Computed values

Q: What does r²SCAN give for the (01-111) Sr4BaO5 surface (R3m) (remark: about 0.3 eV less on a face of like energy)?
A: The semilocal ionisation energy is 3.71 eV and the semilocal electron affinity is 0.22 eV.

Q: What does r2SCAN+rVV10 give for the (100) surface of AgTaF8 (Cmcm) (remark: about 0.7 eV less on a face of like energy)?
A: The semilocal ionisation energy is 9.86 eV and the semilocal electron affinity is 8.76 eV.

Task: estimate the r2SCAN+rVV10 result for the (1 0 0) VAg2RbO4 surface (I-42m) (atoms: as cut).
Answer: semilocal ionisation energy 5.88 eV and semilocal electron affinity 4.21 eV

Q: What does r2SCAN+rVV10 give for the (1 0 0) Li2Ca(CO3)2·2H2O surface (P21/c)?
A: The semilocal ionisation energy is 6.10 eV and the semilocal electron affinity is 0.33 eV.